| formula | case | method | remark | result |
|---|---|---|---|---|
| gaseous FeCp(OH)⁻ | quartet, anion of: (cyclopentadienyl)(hydroxo)iron | ωB97X-D3(BJ) | - | zero-point energy correction 2.551 eV |
| gaseous CoOBr | name: bromooxocobalt | ωB97X-D3(BJ) | - | zero-point energy correction 0.085 eV |
| gaseous SiF3(NH3)⁻ | singlet, in loosely held pieces, anion of: amminetrifluorosilicon | ωB97X-D3(BJ) | - | zero-point energy correction 1.175 eV; lowest vibrational frequency in the harmonic approximation 61 1/cm; maximum harmonic vibrational wavenumber 3576 1/cm |
| gaseous GeMe4 | name: tetramethylgermane | ωB97X-D3(BJ) | - | zero-point energy correction 3.996 eV |
| gaseous SnMe3(OAc) | name: (acetato)trimethyltin | ωB97X-D3(BJ) | - | zero-point energy correction 4.364 eV |
| gaseous SeMe(NCO) | name: (isocyanato)(methyl)selenium | ωB97X-D3(BJ) | - | zero-point energy correction 1.389 eV; lowest vibrational frequency in the harmonic approximation 28 1/cm; maximum harmonic vibrational wavenumber 3200 1/cm |
| gaseous SiF2 | name: silicon difluoride | ωB97X-D3(BJ) | - | zero-point energy correction 0.128 eV |
| gaseous SnCl4(NCMe)⁺ | doublet, cation of: (acetonitrile)tetrachlorotin | ωB97X-D3(BJ) | - | zero-point energy correction 1.421 eV |
| gaseous PhNO2⁻ | doublet, anion of: nitrobenzene | ωB97X-D3(BJ) | - | zero-point energy correction 2.759 eV |
| gaseous ZrS2⁺ | doublet, cation of: zirconium disulfide | ωB97X-D3(BJ) | - | zero-point energy correction 0.066 eV |
| gaseous RuCpCl(CO)⁻ | doublet, anion of: carbonylchloro(cyclopentadienyl)ruthenium | ωB97X-D3(BJ) | - | zero-point energy correction 2.529 eV |
| gaseous Si(OMe)2(OtBu)⁻ | singlet, anion of: (tert-butoxo)dimethoxosilicon | ωB97X-D3(BJ) | - | zero-point energy correction 5.720 eV |
| gaseous CoCl2(SMe2)⁻ | triplet, anion of: dichloro(dimethyl sulfide)cobalt | ωB97X-D3(BJ) | - | zero-point energy correction 2.160 eV |
| gaseous SiH2 | name: silylene | ωB97X-D3(BJ) | - | zero-point energy correction 0.323 eV |
| gaseous CoCl2(NCMe)⁻ | triplet, in loosely held pieces, anion of: (acetonitrile)dichlorocobalt | ωB97X-D3(BJ) | - | zero-point energy correction 1.314 eV |
| gaseous CF3OH⁺ | doublet, cation of: trifluoromethanol | ωB97X-D3(BJ) | - | zero-point energy correction 0.699 eV; lowest vibrational frequency in the harmonic approximation 33 1/cm; maximum harmonic vibrational wavenumber 3472 1/cm |
| gaseous MoCl4(NCMe)2⁺ | doublet, cation of: bis(acetonitrile)tetrachloromolybdenum | ωB97X-D3(BJ) | - | zero-point energy correction 2.753 eV |
| gaseous RuBr3⁺ | triplet, cation of: ruthenium tribromide | ωB97X-D3(BJ) | a ground state's spin is unsure | zero-point energy correction 0.076 eV |
| gaseous SiHCl⁻ | doublet, anion of: chlorosilylene | ωB97X-D3(BJ) | - | zero-point energy correction 0.189 eV |
| gaseous C6H5I⁻ | doublet, anion of: iodobenzene | ωB97X-D3(BJ) | - | zero-point energy correction 2.380 eV |
| gaseous Rh(dmae) | name: (2-dimethylaminoethoxo)rhodium | ωB97X-D3(BJ) | a ground state's spin is unsure | zero-point energy correction 3.963 eV |
| gaseous MnMe(CO)4⁺ | quartet, cation of: tetracarbonyl(methyl)manganese | ωB97X-D3(BJ) | a ground state's spin is unsure | zero-point energy correction 1.803 eV |
| gaseous LuI2⁺ | singlet, cation of: lutetium diiodide | ωB97X-D3(BJ) | - | zero-point energy correction 0.031 eV |
| gaseous CH2C≡CH⁺ | singlet, cation of: propargyl radical | ωB97X-D3(BJ) | - | zero-point energy correction 1.172 eV; lowest vibrational frequency in the harmonic approximation 257 1/cm; maximum harmonic vibrational wavenumber 3377 1/cm |
| gaseous CH2I⁺ | singlet, cation of: iodomethyl radical | ωB97X-D3(BJ) | - | zero-point energy correction 0.657 eV |
| gaseous Ir(C2H4)(CO)⁻ | singlet, anion of: carbonyl(ethylene)iridium | ωB97X-D3(BJ) | - | zero-point energy correction 1.655 eV |
| gaseous SiMe2(OSiMe3)⁻ | singlet, anion of: dimethyl(trimethylsiloxo)silicon | ωB97X-D3(BJ) | - | zero-point energy correction 5.112 eV |
| gaseous ReOF | name: fluorooxorhenium | ωB97X-D3(BJ) | - | zero-point energy correction 0.122 eV |
| gaseous BH2Br⁻ | doublet, anion of: bromoborane | ωB97X-D3(BJ) | - | zero-point energy correction 0.499 eV |
| gaseous Ir(Me-amd)(C2H4)⁺ | doublet, cation of: (N,N'-dimethylacetamidinato)(ethylene)iridium | ωB97X-D3(BJ) | - | zero-point energy correction 5.088 eV |
| gaseous FeO(OH) | name: hydroxooxoiron | ωB97X-D3(BJ) | a ground state's spin is unsure | zero-point energy correction 0.379 eV |
| gaseous AlEtCl2 | name: dichloro(ethyl)aluminium | ωB97X-D3(BJ) | - | zero-point energy correction 1.863 eV |